Calculated properties

formula  symmetry  system  method  remark  result
Si0.21875Ge0.78125/Si0.90625Sn0.09375 on Si0.5Ge0.5(001)  -  -  HSE06 + spin-orbit coupling  the electron barrier from the first layer into the second missed its lab check  conduction-band offset (second layer minus the first layer) -0.344 eV
Pd7B3  P6_3mc, hexagonal  -  r2SCAN  -  b* 5
Cu2AuGa  Pmmn, orthorhombic  197Au Mössbauer parameters  r2SCAN  -  Au Mössbauer ΔEQ -1.14 mm/s; Vzz at the Au nucleus -10.6 ×10²¹ V/m²; EFG asymmetry parameter η at the Au site 0.32
Rb2Zn2AsP  P-6m2, hexagonal  chromium replacing zinc, site 1c at 1/3 2/3 0  DD-RSH-CAM  -  (1-/0) CTL above the VBM 1.39 eV; (1-/0) CTL below the CBM 0.02 eV